First-principles data

Crystal, Space group, Case, Theory, Remark, Result
hexagonal FeGe, -, "neutral V(Ge) center (site 2 of 2), calculated in a cell of 36 atoms", GGA-PBE, -, density of electronic states g(E) within roughly 0.4 eV on either side of the Fermi level 0.762 states/eV per atom; near-EF spin polarization -43.37 %; net spin magnetic moment per cell 26.06 μ_B; largest local magnetic moment (spin contribution) 1.557 μ_B
WVS4, No. 187, -, r²SCAN+D3(BJ), -, density of electronic states g(E) within roughly 0.4 eV on either side of the Fermi level 0.174 states/eV per atom; near-EF spin polarization -56.91 %; largest local magnetic moment (spin contribution) 0.991 μ_B
ZrTiN2, No. 166, "Sn(Ti) center, site fraction 1/7", GGA-PBEsol, -, density of electronic states g(E) within roughly 0.4 eV on either side of the Fermi level 0.365 states/eV per atom
VMoS2Se2, No. 156, -, DFT-LDA, -, density of electronic states g(E) within roughly 0.4 eV on either side of the Fermi level 0.383 states/eV per atom; near-EF spin polarization -8.64 %; largest local magnetic moment (spin contribution) 0.413 μ_B
NbWS4, No. 187, "neutral W(i) center, calculated in a cell of 24 atoms", DFT-LDA, -, density of electronic states g(E) within roughly 0.4 eV on either side of the Fermi level 0.315 states/eV per atom
Co3V2Si4, No. 164, "neutral v(Co) center (next to 8 Si), calculated in a cell of 36 atoms", GGA-PBEsol, -, density of electronic states g(E) within roughly 0.4 eV on either side of the Fermi level 0.526 states/eV per atom
Sc2BC2, No. 69, -, LAK, -, density of electronic states g(E) within roughly 0.4 eV on either side of the Fermi level 0.332 states/eV per atom
SnPt2Se6, No. 164, "neutral V(Sn) center, calculated in a cell of 36 atoms", PBE+D3(BJ), -, density of electronic states g(E) within roughly 0.4 eV on either side of the Fermi level 0.351 states/eV per atom
TaTiCN, No. 123, "neutral V(Ti) center, calculated in a cell of 32 atoms", GGA-PBE, -, density of electronic states g(E) within roughly 0.4 eV on either side of the Fermi level 0.336 states/eV per atom
LiAg, No. 123, -, PBE+D3(BJ), -, density of electronic states g(E) within roughly 0.4 eV on either side of the Fermi level 0.302 states/eV per atom
Ti5CN4, C2/m, "neutral N vacancy (site 1 of 2), 30-atom cell", GGA-PBEsol, -, density of electronic states g(E) within roughly 0.4 eV on either side of the Fermi level 0.360 states/eV per atom
NbWSe4, No. 187, "In(W) center, site fraction 1/4", PBE+D3(BJ), doubtful, density of electronic states g(E) within roughly 0.4 eV on either side of the Fermi level 0.654 states/eV per atom
Rh2Bi, No. 225, "neutral V(Bi) center, calculated in a cell of 24 atoms", r²SCAN, -, density of electronic states g(E) within roughly 0.4 eV on either side of the Fermi level 0.718 states/eV per atom
Au2Hg6SO3, No. 25, -, DFT-LDA, -, density of electronic states g(E) within roughly 0.4 eV on either side of the Fermi level 0.357 states/eV per atom
HfZr2N3, No. 164, "neutral V(Hf) center, calculated in a cell of 24 atoms", GGA-PBEsol, doubtful, density of electronic states g(E) within roughly 0.4 eV on either side of the Fermi level 0.255 states/eV per atom
TiTaSi4, No. 22, "Ni(Si) center (14-fold site), site fraction 1/24", r²SCAN, -, density of electronic states g(E) within roughly 0.4 eV on either side of the Fermi level 0.320 states/eV per atom
NbSiC2, P3m1, -, MS2, -, density of electronic states g(E) within roughly 0.4 eV on either side of the Fermi level 0.256 states/eV per atom
Nb2Cd3Sb2P2, No. 35, -, WC, -, density of electronic states g(E) within roughly 0.4 eV on either side of the Fermi level 0.628 states/eV per atom
HfTaNbC3, No. 156, "Sc(Ta) center, site fraction 1/4", optB88-vdW, -, density of electronic states g(E) within roughly 0.4 eV on either side of the Fermi level 0.263 states/eV per atom
SnSi4C3Ge2, Cm, "B substituting for C (site 1 of 3), 11.1% B", GGA-PBE, -, density of electronic states g(E) within roughly 0.4 eV on either side of the Fermi level 0.176 states/eV per atom
L12 ScAl3, No. 221, -, r²SCAN, -, density of electronic states g(E) within roughly 0.4 eV on either side of the Fermi level 0.294 states/eV per atom
fcc Ni, -, "Fe(Ni) center, site fraction 1/27", GGA-PBEsol, -, density of electronic states g(E) within roughly 0.4 eV on either side of the Fermi level 1.372 states/eV per atom; near-EF spin polarization -64.86 %; net spin magnetic moment per cell 19.58 μ_B; largest local magnetic moment (spin contribution) 2.735 μ_B
Ti2NbCN2, No. 71, "Mo(Ti) center, dopant: Mo, 25%", GGA-PBE, -, density of electronic states g(E) within roughly 0.4 eV on either side of the Fermi level 0.402 states/eV per atom
HfZrN2, No. 141, "neutral Zr(Hf) center, calculated in a cell of 32 atoms", GGA-PBE, -, density of electronic states g(E) within roughly 0.4 eV on either side of the Fermi level 0.321 states/eV per atom
Cu5AuSn2, No. 38, -, GGA-PBE, -, density of electronic states g(E) within roughly 0.4 eV on either side of the Fermi level 0.280 states/eV per atom
Cu3Sn2Bi, No. 164, -, AM05, -, density of electronic states g(E) within roughly 0.4 eV on either side of the Fermi level 0.400 states/eV per atom
LuNbSe4, P-6m2, "Ti substituting for Nb, under -1% of biaxial strain in the (0001) plane, 1 in 4", vdW-DF-cx, -, density of electronic states g(E) within roughly 0.4 eV on either side of the Fermi level 0.749 states/eV per atom; largest local magnetic moment (spin contribution) 0.001 μ_B
CdSn2Te3, P-3m1, "neutral Sn-on-Cd antisite, 24-atom cell", r²SCAN, doubtful, density of electronic states g(E) within roughly 0.4 eV on either side of the Fermi level 0.142 states/eV per atom
ZrTi3Si8, No. 38, -, MS2, -, density of electronic states g(E) within roughly 0.4 eV on either side of the Fermi level 0.277 states/eV per atom
Cu2NF, No. 115, "C(N) center, dopant: C, 12.5%", GGA-PBE, -, density of electronic states g(E) within roughly 0.4 eV on either side of the Fermi level 0.333 states/eV per atom
Heusler Co2MnSi, -, "In(Si) center, site fraction 1/8", r²SCAN, -, density of electronic states g(E) within roughly 0.4 eV on either side of the Fermi level 0.314 states/eV per atom; net spin magnetic moment per cell 39.01 μ_B; largest local magnetic moment (spin contribution) 3.116 μ_B
HfRhSi, P-62m, -, SCAN, -, density of electronic states g(E) within roughly 0.4 eV on either side of the Fermi level 0.483 states/eV per atom